First-principles data

Within r²SCAN+rVV10, the reaction La-O + HBr → La-Br + H-O of one molecule with one La-O bond in a-La2Si2O7 (at one 2.41 Å La–O bond chosen for a low-energy transition state, attacked La bonded to 7 O, leaving O bonded to 1 Si and 2 La at 97° and 121° to that bond, in the product) (remark: a learned potential made the glass; other bonds change too; the molecule falls apart with no barrier; the attacked bond doesn't fully break) is found to have a Bader atomic charge Q of the attacked lanthanum centre of 2.22 e, an atoms-in-molecules (AIM) net charge of the leaving oxygen of -1.48 e, a net Bader charge on the reacting molecule's Br of -0.70 e and a Bader charge on the transferred H atom of 0.62 e.
Within r²SCAN+rVV10, the reaction La-O + H2 → La-H + H-O of one molecule with one La-O bond in amorphous LaAlO3 (at one 2.64 Å bond picked as typical, with the attacked La bonded to 7 O, and the leaving O to 2 Al and 1 La at angles of 92° and 113° to the bond, in the product) (remark: a learned potential made the glass; other bonds change too; the attacked bond doesn't fully break) is found to have a Bader atomic charge Q of the attacked lanthanum centre of 2.11 e, an atoms-in-molecules (AIM) net charge of the leaving oxygen of -1.50 e, a partial charge (Bader) on the attacking H of the molecule of -0.71 e and a Bader charge on the transferred H atom of 0.62 e.